Simulation summary

Compound; Functional; N-H bond length within the adsorbate [Å]
Hf(NH₂)Br₂ on the mixed hafnium/nitrogen-terminated HfN (100) surface; rev-vdW-DF2; 1.03